Calculated properties

AgAl3As2Te2 (space group P-4m2), +1.6% biaxial strain in the (100) plane
functional: DFT-r2SCAN
strain energy Es: 4.992 meV/atom
average in-plane normal stress (+ tensile, − compressive): 1.850 GPa

triclinic ordered MgAs₀.₅P₃.₅ (space group P1), -1% (001) biaxial strain
functional: PET-MAD-S 1.6 (machine-learned potential)
strain energy Es: 1.392 meV/atom
average in-plane normal stress (+ tensile, − compressive): -1.116 GPa

33R-SiC (space group R3m), +1.5% (0001) biaxial strain
functional: DFT-PBEsol
strain energy Es: 8.375 meV/atom
average in-plane normal stress (+ tensile, − compressive): 8.409 GPa

tetradymite (Bi₂Te₂S) (space group R3̄m), +3.6% [112̄0]/[0001] shear strain
functional: rev-vdW-DF2
strain energy Es: 2.567 meV/atom
shear stress component: 0.685 GPa

rhombohedral Al₂CO (space group R3̄m), +3% (112̄0) biaxial strain
functional: MACE-MPA-0 (machine-learned potential)
strain energy Es: 16.44 meV/atom
average in-plane normal stress (+ tensile, − compressive): 7.822 GPa

MoPt2-type WPt₂, -2.25% axial strain along [100] at fixed cross-section
functional: EAM (force field)
strain energy Es: 8.493 meV/atom
axial stress under uniaxial loading (tensile positive): -7.874 GPa

AlBP2 (space group P-4m2), +1% biaxial strain in the (001) plane
functional: MS2
strain energy Es: 2.118 meV/atom
average in-plane normal stress (+ tensile, − compressive): 2.187 GPa

monoclinic Cu₂CdSiSeTe₃ (space group Cm), [100] axis strained uniaxially by -3%
functional: DFT-r2SCAN
strain energy Es: 5.092 meV/atom
axial stress under uniaxial loading (tensile positive): -2.049 GPa